Computed values

Task: estimate the DFT-HSE06 result for a substitutional C impurity at the O site (CO) in α-Al2O3 (R-3c, No. 167) (net spin moment: 2 μB for charge 0, 1 μB for charge -1) (remark: such values missed their lab check).
Answer: Franck–Condon energy EFC in final charge state 0, from the ground-state geometry of initial charge state -1 1.41 eV, Huang–Rhys S of the final charge state 0 after a vertical transition at the geometry of charge state -1 20, effective mode energy in charge state 0, one-dimensional 0/-1 configuration coordinate 62 meV, Franck–Condon energy EFC in final charge state -1, from the ground-state geometry of initial charge state 0 1.45 eV, Huang–Rhys S of the final charge state -1 after a vertical transition at the geometry of charge state 0 20 and effective mode energy in charge state -1, one-dimensional 0/-1 configuration coordinate 64 meV

Task: estimate the DD-r2SCAN result for a substitutional P impurity at the N site (PN) in wurtzite AlN (P6_3mc, No. 186) (net spin moment: 1 μB for charge +1, 0 μB for charge 0) (remark: such values missed their lab check).
Answer: Franck–Condon energy EFC in final charge state +1, from the ground-state geometry of initial charge state 0 0.75 eV, Huang–Rhys S of the final charge state +1 after a vertical transition at the geometry of charge state 0 15, effective mode energy in charge state +1, one-dimensional +1/0 configuration coordinate 42 meV, Franck–Condon energy EFC in final charge state 0, from the ground-state geometry of initial charge state +1 0.92 eV, Huang–Rhys S of the final charge state 0 after a vertical transition at the geometry of charge state +1 15 and effective mode energy in charge state 0, one-dimensional +1/0 configuration coordinate 54 meV